First-principles data

formula  symmetry  system  method  calculated energy band gap [eV]
V4Ni2P3  -  film, in (010) orientation,, approximately 10 Å in thickness, {10-10}-oriented with respect to the parent hexagonal axes  DFT (PBEsol)  0.0
Mg2Cd2Zn2Se5S  C2  -  DFT (PBEsol)  1.3
MgPd2Cu  Fm-3m  (110) surface, 10.7 Å film  r2SCAN meta-GGA  0.0
Mn2AgAl3  P4/mmm  (101) slab, 10.7 Å thick film  HSE06 hybrid DFT  0.0
Sr2LaTe3  -  (11-20) film, about 9 Å thick ({110} on the underlying cubic axes), with Ca for the outermost Sr  DFT (PBEsol)  0.0
Nb3V3GeSi2  P-62m  -  PBEsol+DMFT  0.0
H2MnOCl2  Pnma  (100) slab, 4.4 Å thick film  HSE06 hybrid DFT  4.5
Co2Ga3Sn  Fmm2  -  DFT-LDA  0.0
Co5Pt4  I4/mmm  -  HSE06 hybrid DFT  0.0
hexagonal potassium bismuthide  P63/mmc  (0001) slab, 21.7 Å thick film  HISS+SOC  0.3
InSbTe3  Cm  -  HSE06+D3(BJ)  0.0
Hf5In3  P4/mmm  (110) slab, 10.9 Å thick film  HSE06 hybrid DFT  0.0